## ZnPt3O7 [Pnma]
r2SCAN+U results
shear modulus: 47 GPa
Young's modulus: 127 GPa

## WMoO₄ [I4₁md, #109]
r2SCAN+U results
shear modulus: 97 GPa
Young's modulus: 254 GPa

## Ba2Re2O9 [P212121]
PBEsol results
shear modulus: 24 GPa
Young's modulus: 62 GPa

## LTT Nd₂NiO₄
r2SCAN+U results
shear modulus: 52 GPa
Young's modulus: 140 GPa

## Y₂Zn₁₅Al₂ [R3̄m, #166]
r²SCAN results
shear modulus: 67 GPa
Young's modulus: 162 GPa

## Ru3RhSi4 [Im-3m]
r²SCAN results
shear modulus: 103 GPa
Young's modulus: 273 GPa

## PbSn2O6 [Pbcn]
r²SCAN results
shear modulus: 74 GPa
Young's modulus: 194 GPa

## Sc₅Hf₂N₇ [C2/m, #12]
r²SCAN results
shear modulus: 183 GPa
Young's modulus: 435 GPa

## CdGa₂GeAs₄ [I4̄2m, #121]
r²SCAN results
shear modulus: 39 GPa
Young's modulus: 97 GPa

## ThSi₂ [I4₁/amd, #141]
r²SCAN results
shear modulus: 44 GPa
Young's modulus: 117 GPa

## AgCuO2 [P2/m]
r2SCAN+U results
shear modulus: 18 GPa
Young's modulus: 51 GPa

## BeMoO₄ [I4̄, #82]
r2SCAN+U results
shear modulus: 13 GPa
Young's modulus: 24 GPa

## SrCaGa4 [P6/mmm]
r²SCAN results
shear modulus: 36 GPa
Young's modulus: 88 GPa

## Na₄MgAlAs₃ [P2₁/c, #14]
r²SCAN results
shear modulus: 25 GPa
Young's modulus: 62 GPa

## Na₂Fe₄CrV₅O₁₆ [C222₁, #20]
r2SCAN+U results
shear modulus: 71 GPa
Young's modulus: 189 GPa

## LiMg₂AlS₄ [I4̄, #82]
r²SCAN results
shear modulus: 23 GPa
Young's modulus: 61 GPa